Calculated properties

When monoclinic CsK3U2Te6 [#12] is calculated with r2SCAN+rVV10, the 5p orbital population per Cs atom (occupied states) is 6.0, the occupied Cs 5p band centre relative to EF is -8.67 eV, the 3p orbital population per K atom (occupied states) is 6.0, the occupied K 3p band centre relative to EF is -14.25 eV, the 6d orbital population per U atom (occupied states) is 2.4 and the 5f orbital population per U atom (occupied states) is 2.9.
When orthorhombic InGa7Sn2 [#65] is calculated with r²SCAN, the 4p orbital population per Ga atom (occupied states) is 1.9, the occupied Ga 4p band centre relative to EF is -4.02 eV, the 5s orbital population per Sn atom (occupied states) is 1.5, the occupied Sn 5s band centre relative to EF is -6.44 eV, the 5p orbital population per Sn atom (occupied states) is 2.2 and the occupied Sn 5p band centre relative to EF is -3.06 eV.
When monoclinic RbAl(SO4)2 [#12] is calculated with r²SCAN, the 4p orbital population per Rb atom (occupied states) is 6.0, the centre of gravity of the occupied Rb 4p states with respect to the top of the valence band is -7.92 eV, the 3p orbital population per Al atom (occupied states) is 0.8, the centre of gravity of the occupied Al 3p states with respect to the top of the valence band is -7.06 eV, the 3p orbital population per S atom (occupied states) is 1.2 and the centre of gravity of the occupied S 3p states with respect to the top of the valence band is -6.42 eV.
We ran r²SCAN on double perovskite Pr2MgIrO6 and found that its 5d orbital population per Pr atom (occupied states) is 1.2, its centre of gravity of the occupied Pr 5d states with respect to the top of the valence band is -4.31 eV, its 5d orbital population per Ir atom (occupied states) is 6.7, its centre of gravity of the occupied Ir 5d states with respect to the top of the valence band is -3.56 eV, its 2p orbital population per O atom (occupied states) is 5.0 and its centre of gravity of the occupied O 2p states with respect to the top of the valence band is -3.90 eV.
We ran r2SCAN+U on orthorhombic Ba2NiF6 [#64] and found that its 5p orbital population per Ba atom (occupied states) is 5.9, its centre of gravity of the occupied Ba 5p states with respect to the top of the valence band is -9.27 eV, its 3d orbital population per Ni atom (occupied states) is 8.1, its centre of gravity of the occupied Ni 3d states with respect to the top of the valence band is -2.29 eV, its 2p orbital population per F atom (occupied states) is 5.8 and its centre of gravity of the occupied F 2p states with respect to the top of the valence band is -2.17 eV.
When orthorhombic La3YNi4 [#25] is calculated with r²SCAN, the 5d orbital population per La atom (occupied states) is 2.4, the occupied La 5d band centre relative to EF is -2.01 eV, the 4f orbital population per La atom (occupied states) is 0.2, the occupied La 4f band centre relative to EF is -1.55 eV, the 4d orbital population per Y atom (occupied states) is 2.0 and the occupied Y 4d band centre relative to EF is -1.94 eV.
When CaYZn2 [P4/mmm] is calculated with r²SCAN, the 4d orbital population per Y atom (occupied states) is 2.7, the occupied Y 4d band centre relative to EF is -1.53 eV, the 3d orbital population per Zn atom (occupied states) is 10 and the occupied Zn 3d band centre relative to EF is -7.16 eV.
When tetragonal MgRh4 [#87] is calculated with r²SCAN, the 4d orbital population per Rh atom (occupied states) is 8.3 and the occupied Rh 4d band centre relative to EF is -2.76 eV.
We ran r2SCAN+rVV10 on monoclinic C4H21NO6 [#11] and found that its 2p orbital population per C atom (occupied states) is 3.0, its centre of gravity of the occupied C 2p states with respect to the top of the valence band is -4.20 eV, its 1s orbital population per H atom (occupied states) is 0.5, its centre of gravity of the occupied H 1s states with respect to the top of the valence band is -5.79 eV, its 2p orbital population per O atom (occupied states) is 5.0 and its centre of gravity of the occupied O 2p states with respect to the top of the valence band is -4.02 eV.
We ran r²SCAN on cubic Ba4Sc3UO12 [#229] and found that its 5p orbital population per Ba atom (occupied states) is 5.9, its occupied Ba 5p band centre relative to EF is -10.89 eV, its 3d orbital population per Sc atom (occupied states) is 1.2, its occupied Sc 3d band centre relative to EF is -2.09 eV, its 6d orbital population per U atom (occupied states) is 1.9 and its occupied U 6d band centre relative to EF is -3.82 eV.
We ran r²SCAN on rhombohedral La2ZrFe9 [#166] and found that its 5d orbital population per La atom (occupied states) is 2.9, its occupied La 5d band centre relative to EF is -2.29 eV, its 4f orbital population per La atom (occupied states) is 0.2, its occupied La 4f band centre relative to EF is -1.59 eV, its 4d orbital population per Zr atom (occupied states) is 3.0 and its occupied Zr 4d band centre relative to EF is -2.32 eV.
When ZrCr2 [Cmcm] is calculated with r²SCAN, the 4d orbital population per Zr atom (occupied states) is 3.1, the occupied Zr 4d band centre relative to EF is -1.62 eV, the 3d orbital population per Cr atom (occupied states) is 5.0 and the occupied Cr 3d band centre relative to EF is -1.82 eV.